DFT results

Compound  Functional  Theoretical E_g [eV]
orthorhombic Cd2SnO4  r2SCAN0  3.28